Formula, System, Method, Remark, Result
an adlayer of Al(CH3) on W(110), 1.14 nm² cell, optB88-vdW//rev-vdW-DF2, not checked against measurements, "mean energy of formation per adsorbate from Al(s), CH4(g) and H2(g) at 0.9 per nm² -0.87 eV; mean energy of formation per adsorbate from Al(s), CH4(g) and H2(g) at 5.3 per nm² -1.07 eV; mean energy of formation per adsorbate from Al(s), CH4(g) and H2(g) at 7.0 per nm² -1.08 eV; mean energy of formation per adsorbate from Al(s), CH4(g) and H2(g) at 8.8 per nm² -1.02 eV; mean energy of formation per adsorbate from Al(s), CH4(g) and H2(g) at 10.5 per nm² -0.79 eV"
layer of Cl adatoms on the (211) surface of Rh, A = 1.07 nm², optB88-vdW//rev-vdW-DF2, -, "E_f per adsorbate at 0.9 nm⁻² (average, referenced to Cl2(g)) -2.47 eV; E_f per adsorbate at 3.7 nm⁻² (average, referenced to Cl2(g)) -2.32 eV; E_f per adsorbate at 5.6 nm⁻² (average, referenced to Cl2(g)) -2.19 eV; E_f per adsorbate at 7.5 nm⁻² (average, referenced to Cl2(g)) -2.04 eV; E_f per adsorbate at 9.4 nm⁻² (average, referenced to Cl2(g)) -1.80 eV"
"adsorbed CN on Si-terminated IrSi(011), with lattice axes ordered b < a < c", A = 1.57 nm², rev-vdW-DF2, not checked against measurements; the surface itself rearranges; lies above a mixture of thinner and denser layers in rev-vdW-DF2, "ΔEf per adsorbate at θ = 8.9 nm⁻² (ref. CH4(g), NH3(g), H2(g)) 2.65 eV"
an adlayer of tmm on Ru(10-15), "1.35 nm² cell, tmm: trimethylenemethane", r2SCAN+rVV10//rev-vdW-DF2, "a forced packing, past saturation; may be too high, as it was run without spin", "mean reaction energy per adsorbate for forming the adlayer from CH4(g) and H2(g), at 4.4 nm⁻² 3.31 eV"
BH adlayer on the Ni(111) surface, A = 0.85 nm², r2SCAN+rVV10//rev-vdW-DF2, not checked against measurements; the surface itself rearranges; at best metastable in rev-vdW-DF2, "mean reaction energy per adsorbate for forming the adlayer from BH3(g) and H2(g), at 23.6 nm⁻² -1.17 eV"
an adlayer of OH on Al/Co-terminated CoAl(110), 0.91 nm² cell, optB88-vdW//rev-vdW-DF2, not checked against measurements; lies above a mixture of thinner and denser layers in rev-vdW-DF2, "mean reaction energy per adsorbate for forming the adlayer from H2O(g) and H2(g), at 6.6 nm⁻² -0.96 eV; mean reaction energy per adsorbate for forming the adlayer from H2O(g) and H2(g), at 8.8 nm⁻² -0.96 eV"
Si-terminated Mo5Si3(110) with an adlayer of CN, A = 1.01 nm², r2SCAN+rVV10//rev-vdW-DF2, not checked against measurements; the surface itself rearranges; at best metastable in rev-vdW-DF2; lies above a mixture of thinner and denser layers in rev-vdW-DF2, "ΔEf per adsorbate at θ = 11.9 nm⁻² (ref. CH4(g), NH3(g), H2(g)) 3.33 eV"
adlayer of F atoms on Mo/Si-terminated t-MoSi2(110), A = 1.25 nm², r2SCAN+rVV10//rev-vdW-DF2, not checked against measurements; the surface itself rearranges; at best metastable in rev-vdW-DF2, "E_f per adsorbate at 11.2 nm⁻² (average, referenced to F2(g)) -3.65 eV; E_f per adsorbate at 13.6 nm⁻² (average, referenced to F2(g)) -3.58 eV"
BH adlayer on the Mo(321) surface, A = 1.11 nm², RPBE//rev-vdW-DF2, -, "mean reaction energy per adsorbate for forming the adlayer from BH3(g) and H2(g), at 16.2 nm⁻² -1.48 eV; mean reaction energy per adsorbate for forming the adlayer from BH3(g) and H2(g), at 21.6 nm⁻² -1.29 eV; mean reaction energy per adsorbate for forming the adlayer from BH3(g) and H2(g), at 22.5 nm⁻² -1.26 eV; mean reaction energy per adsorbate for forming the adlayer from BH3(g) and H2(g), at 23.4 nm⁻² -1.22 eV"
F adatom overlayer on Co/Si-terminated CoSi2(110), A = 1.21 nm², rev-vdW-DF2, "not checked against measurements; the surface itself rearranges; may be far too high, as forms that rebuild the surface were set aside", "E_f per adsorbate at 14.8 nm⁻² (average, referenced to F2(g)) -3.64 eV; E_f per adsorbate at 16.5 nm⁻² (average, referenced to F2(g)) -3.56 eV; E_f per adsorbate at 17.3 nm⁻² (average, referenced to F2(g)) -3.44 eV"
Si-terminated NiSi2(111) with an adlayer of CH3C, A = 1.15 nm², r2SCAN+rVV10//rev-vdW-DF2, not checked against measurements; the surface itself rearranges; lies above a mixture of thinner and denser layers in rev-vdW-DF2, "mean reaction energy per adsorbate for forming the adlayer from CH4(g) and H2(g), at 3.5 nm⁻² 2.61 eV"
an adlayer of SiF on Ni-terminated δ-Ni2Si(100) (axes b < a < c), 1.05 nm² cell, r2SCAN+rVV10//rev-vdW-DF2, not checked against measurements; the surface itself rearranges, "ΔEf per adsorbate at θ = 12.4 nm⁻² (ref. HF(g), SiH4(g), H2(g)) -1.77 eV; ΔEf per adsorbate at θ = 13.4 nm⁻² (ref. HF(g), SiH4(g), H2(g)) -1.66 eV"
NH2 adlayer on the Cu(111) surface, A = 0.9 nm², RPBE//rev-vdW-DF2, -, "mean reaction energy per adsorbate for forming the adlayer from NH3(g) and H2(g), at 1.1 nm⁻² 0.58 eV; mean reaction energy per adsorbate for forming the adlayer from NH3(g) and H2(g), at 4.4 nm⁻² 0.59 eV; mean reaction energy per adsorbate for forming the adlayer from NH3(g) and H2(g), at 6.7 nm⁻² 0.62 eV; mean reaction energy per adsorbate for forming the adlayer from NH3(g) and H2(g), at 8.9 nm⁻² 0.63 eV; mean reaction energy per adsorbate for forming the adlayer from NH3(g) and H2(g), at 11.1 nm⁻² 0.96 eV; mean reaction energy per adsorbate for forming the adlayer from NH3(g) and H2(g), at 13.3 nm⁻² 1.16 eV"
overlayer of NH2 species on the ScSi(010) slab terminated by both Sc and Si atoms (bulk axes c < a < b), A = 1.16 nm², rev-vdW-DF2, "not checked against measurements; the surface itself rearranges; may be far too high, as forms that rebuild the surface were set aside", "mean reaction energy per adsorbate for forming the adlayer from NH3(g) and H2(g), at 12.0 nm⁻² -0.69 eV; mean reaction energy per adsorbate for forming the adlayer from NH3(g) and H2(g), at 12.9 nm⁻² -0.62 eV; mean reaction energy per adsorbate for forming the adlayer from NH3(g) and H2(g), at 13.8 nm⁻² -0.53 eV"
"N/RhSi(011) with Si termination (MnP-type, b < a < c setting)", A = 1.58 nm², optB88-vdW//rev-vdW-DF2, not checked against measurements; the surface itself rearranges; at best metastable in rev-vdW-DF2; lies above a mixture of thinner and denser layers in rev-vdW-DF2, "E_f per adsorbate at 7.6 nm⁻² (average, referenced to N2(g)) 0.47 eV"
an adlayer of acac on Ni/Si-terminated NiSi(111), "1.54 nm² cell, acac: acetylacetonate", optB88-vdW//rev-vdW-DF2, not checked against measurements, "ΔEf per adsorbate at θ = 0.6 nm⁻² (ref. CH4(g), H2O(g), H2(g)) 2.87 eV; ΔEf per adsorbate at θ = 1.3 nm⁻² (ref. CH4(g), H2O(g), H2(g)) 2.77 eV; ΔEf per adsorbate at θ = 1.9 nm⁻² (ref. CH4(g), H2O(g), H2(g)) 2.86 eV; ΔEf per adsorbate at θ = 2.6 nm⁻² (ref. CH4(g), H2O(g), H2(g)) 2.93 eV"
CH3C adlayer on the Pt(111) surface, A = 1.29 nm², optB88-vdW//rev-vdW-DF2, "a forced packing, past saturation", "mean reaction energy per adsorbate for forming the adlayer from CH4(g) and H2(g), at 14.8 nm⁻² 3.87 eV"
self-adsorbed atomic Ir on Ir(111), A = 1.03 nm², rev-vdW-DF2, not checked against measurements; lies above a mixture of thinner and denser layers in rev-vdW-DF2, "mean formation energy per adsorbate at 3.9 per nm², against Ir(s) 1.12 eV; mean formation energy per adsorbate at 5.8 per nm², against Ir(s) 0.92 eV; mean formation energy per adsorbate at 7.8 per nm², against Ir(s) 0.67 eV; mean formation energy per adsorbate at 9.7 per nm², against Ir(s) 0.53 eV; mean formation energy per adsorbate at 11.6 per nm², against Ir(s) 0.34 eV; mean formation energy per adsorbate at 13.6 per nm², against Ir(s) 0.19 eV"
an adlayer of NH on Al/Sc-terminated Al3Sc(111), 1.16 nm² cell, r2SCAN+rVV10//rev-vdW-DF2, not checked against measurements, "mean reaction energy per adsorbate for forming the adlayer from NH3(g) and H2(g), at 0.9 nm⁻² -1.23 eV; mean reaction energy per adsorbate for forming the adlayer from NH3(g) and H2(g), at 3.4 nm⁻² -1.40 eV; mean reaction energy per adsorbate for forming the adlayer from NH3(g) and H2(g), at 5.2 nm⁻² -1.32 eV; mean reaction energy per adsorbate for forming the adlayer from NH3(g) and H2(g), at 6.9 nm⁻² -1.31 eV; mean reaction energy per adsorbate for forming the adlayer from NH3(g) and H2(g), at 10.3 nm⁻² -1.26 eV"
CH adsorbed on Si-terminated tetragonal WSi2(112), A = 1.24 nm², r2SCAN+rVV10//rev-vdW-DF2, not checked against measurements, "mean reaction energy per adsorbate for forming the adlayer from CH4(g) and H2(g), at 0.8 nm⁻² 0.81 eV; mean reaction energy per adsorbate for forming the adlayer from CH4(g) and H2(g), at 3.2 nm⁻² 0.91 eV; mean reaction energy per adsorbate for forming the adlayer from CH4(g) and H2(g), at 9.6 nm⁻² 1.31 eV"
atomic Si on the Si/Ti-terminated Ti5Si3(0001) surface, A = 1.44 nm², RPBE//rev-vdW-DF2, not checked against measurements; lies above a mixture of thinner and denser layers in rev-vdW-DF2; its magnetic state may differ from rev-vdW-DF2's; the program warned about an electronic state, "mean reaction energy per adsorbate for forming the adlayer from SiH4(g) and H2(g), at 8.3 nm⁻² -0.06 eV; mean reaction energy per adsorbate for forming the adlayer from SiH4(g) and H2(g), at 10.4 nm⁻² -0.05 eV; mean reaction energy per adsorbate for forming the adlayer from SiH4(g) and H2(g), at 12.5 nm⁻² -0.03 eV"
"CH3C adlayer/TiSi(210) (Si-terminated, b < c < a)", A = 0.97 nm², rev-vdW-DF2, not checked against measurements, "mean reaction energy per adsorbate for forming the adlayer from CH4(g) and H2(g), at 1.0 nm⁻² 1.65 eV; mean reaction energy per adsorbate for forming the adlayer from CH4(g) and H2(g), at 2.1 nm⁻² 1.65 eV; mean reaction energy per adsorbate for forming the adlayer from CH4(g) and H2(g), at 3.1 nm⁻² 1.65 eV; mean reaction energy per adsorbate for forming the adlayer from CH4(g) and H2(g), at 4.1 nm⁻² 1.65 eV; mean reaction energy per adsorbate for forming the adlayer from CH4(g) and H2(g), at 5.1 nm⁻² 1.79 eV; mean reaction energy per adsorbate for forming the adlayer from CH4(g) and H2(g), at 6.2 nm⁻² 1.87 eV"
layer of C adatoms on the (0001) surface of Co, A = 0.85 nm², optB88-vdW//rev-vdW-DF2, not checked against measurements, "mean reaction energy per adsorbate for forming the adlayer from CH4(g) and H2(g), at 1.2 nm⁻² 1.88 eV"
"I-adsorbed RuSi(110) (CsCl-type, mixed Ru/Si termination)", A = 0.97 nm², RPBE//rev-vdW-DF2, not checked against measurements, "E_f per adsorbate at 1.0 nm⁻² (average, referenced to I2(g)) -1.12 eV; E_f per adsorbate at 2.1 nm⁻² (average, referenced to I2(g)) -1.14 eV; E_f per adsorbate at 3.1 nm⁻² (average, referenced to I2(g)) -1.12 eV; E_f per adsorbate at 4.1 nm⁻² (average, referenced to I2(g)) -1.13 eV; E_f per adsorbate at 5.1 nm⁻² (average, referenced to I2(g)) -0.91 eV; E_f per adsorbate at 6.2 nm⁻² (average, referenced to I2(g)) -0.78 eV"
Si-terminated Mo3Si(110) with an adlayer of CH3O, A = 1.35 nm², r2SCAN+rVV10//rev-vdW-DF2, "not checked against measurements; the surface itself rearranges; at best metastable in rev-vdW-DF2; may be far too high, as forms that rebuild the surface were set aside", "ΔEf per adsorbate at θ = 13.3 nm⁻² (ref. CH4(g), H2O(g), H2(g)) 1.07 eV; ΔEf per adsorbate at θ = 14.0 nm⁻² (ref. CH4(g), H2O(g), H2(g)) 1.30 eV"
an adlayer of Me-amd on Al/Ni-terminated NiAl(110), "0.94 nm² cell, Me-amd: N,N'-dimethylacetamidinate", optB88-vdW//rev-vdW-DF2, not checked against measurements, "ΔEf per adsorbate at θ = 1.1 nm⁻² (ref. CH4(g), NH3(g), H2(g)) 2.98 eV; ΔEf per adsorbate at θ = 2.1 nm⁻² (ref. CH4(g), NH3(g), H2(g)) 2.95 eV; ΔEf per adsorbate at θ = 3.2 nm⁻² (ref. CH4(g), NH3(g), H2(g)) 3.14 eV; ΔEf per adsorbate at θ = 4.3 nm⁻² (ref. CH4(g), NH3(g), H2(g)) 3.58 eV"
O adatom overlayer on Si-terminated TiSi2(111) (C54 phase), A = 1.36 nm², optB88-vdW//rev-vdW-DF2, not checked against measurements; the surface itself rearranges; lies above a mixture of thinner and denser layers in rev-vdW-DF2, "E_f per adsorbate at 2.2 nm⁻² (average, referenced to O2(g)) -3.67 eV; E_f per adsorbate at 4.4 nm⁻² (average, referenced to O2(g)) -3.74 eV; E_f per adsorbate at 6.6 nm⁻² (average, referenced to O2(g)) -3.85 eV; E_f per adsorbate at 8.8 nm⁻² (average, referenced to O2(g)) -3.80 eV; E_f per adsorbate at 11.0 nm⁻² (average, referenced to O2(g)) -3.78 eV; E_f per adsorbate at 13.2 nm⁻² (average, referenced to O2(g)) -3.88 eV"
an adlayer of SiH3 on Si-terminated TaSi2(10-12), 1.53 nm² cell, r2SCAN+rVV10//rev-vdW-DF2, not checked against measurements, "mean reaction energy per adsorbate for forming the adlayer from SiH4(g) and H2(g), at 0.7 nm⁻² -1.05 eV; mean reaction energy per adsorbate for forming the adlayer from SiH4(g) and H2(g), at 2.6 nm⁻² -1.02 eV; mean reaction energy per adsorbate for forming the adlayer from SiH4(g) and H2(g), at 3.9 nm⁻² -0.98 eV; mean reaction energy per adsorbate for forming the adlayer from SiH4(g) and H2(g), at 5.2 nm⁻² -0.89 eV"
layer of CH3C adsorbed on the silicon-terminated (021) face of ZrSi2 (indexed with c < a < b), A = 0.92 nm², optB88-vdW//rev-vdW-DF2, not checked against measurements, "mean reaction energy per adsorbate for forming the adlayer from CH4(g) and H2(g), at 1.1 nm⁻² 1.47 eV; mean reaction energy per adsorbate for forming the adlayer from CH4(g) and H2(g), at 2.2 nm⁻² 1.46 eV; mean reaction energy per adsorbate for forming the adlayer from CH4(g) and H2(g), at 3.3 nm⁻² 1.46 eV; mean reaction energy per adsorbate for forming the adlayer from CH4(g) and H2(g), at 4.4 nm⁻² 1.60 eV; mean reaction energy per adsorbate for forming the adlayer from CH4(g) and H2(g), at 5.5 nm⁻² 1.72 eV; mean reaction energy per adsorbate for forming the adlayer from CH4(g) and H2(g), at 6.6 nm⁻² 1.80 eV"
Al-terminated RuAl(100) with an adlayer of Al(CH3), A = 1.07 nm², rev-vdW-DF2, not checked against measurements; at best metastable in rev-vdW-DF2, "mean energy of formation per adsorbate from Al(s), CH4(g) and H2(g) at 11.2 per nm² 0.76 eV"
an adlayer of N(CH3)2 on Al-terminated Al3Ta(110), 1.4 nm² cell, r2SCAN+rVV10//rev-vdW-DF2, not checked against measurements, "ΔEf per adsorbate at θ = 0.7 nm⁻² (ref. CH4(g), NH3(g), H2(g)) 0.83 eV; ΔEf per adsorbate at θ = 1.4 nm⁻² (ref. CH4(g), NH3(g), H2(g)) 0.86 eV; ΔEf per adsorbate at θ = 2.2 nm⁻² (ref. CH4(g), NH3(g), H2(g)) 0.91 eV; ΔEf per adsorbate at θ = 2.9 nm⁻² (ref. CH4(g), NH3(g), H2(g)) 0.96 eV; ΔEf per adsorbate at θ = 3.6 nm⁻² (ref. CH4(g), NH3(g), H2(g)) 1.02 eV; ΔEf per adsorbate at θ = 4.3 nm⁻² (ref. CH4(g), NH3(g), H2(g)) 1.09 eV"
an adlayer of atomic I on Al-terminated γ-TiAl(110), 1.37 nm² cell, optB88-vdW//rev-vdW-DF2, "not checked against measurements; may be far too high, as forms that rebuild the surface were set aside", "E_f per adsorbate at 8.8 nm⁻² (average, referenced to I2(g)) -1.22 eV"